Calculated properties

crystal; symmetry; functional; remark; net magnetic moment μ [μ_B/atom]
GaNaS2; I4/mcm, #140; DFT-r2SCAN; -; 0.00
MgCuGe; Pnma; r2SCAN+rVV10; -; 0.00
Ba6Hf5TiO18; P-3m1; DFT-r2SCAN; -; 0.00
BeKSb; P6_3/mmc, #194; DFT-PBEsol; -; 0.00
Li3NaO; R3m, #160; DFT-r2SCAN; -; 0.00
HgF2·2H2O; C2/m, #12; optB86b-vdW; -; 0.00
As2Ge2Te; Cc, #9; r2SCAN+rVV10; -; 0.00
Li2SeO4·H2O; P2_1, #4; DFT-r2SCAN; -; 0.00
Cl2LuNO2; Amm2, #38; rev-vdW-DF2; -; 0.00
TiRuB; P-62m; DFT-r2SCAN; -; 0.00
L10 InMg; -; r2SCAN+rVV10; -; 0.00
Li2AlSb; F-43m; DFT-PBEsol; -; 0.00
Ba3Pd2Sr; P-3m1, #164; DFT-PBEsol; -; 0.00
Pd2Si2Sr; P4/nmm, #129; DFT-r2SCAN; -; 0.00
Cr2KO8Tb; P2_12_12_1, #19; DFT-r2SCAN; 4f moments left out; 0.00
CdGe2O6Sr; R3, #146; DFT-r2SCAN; -; 0.00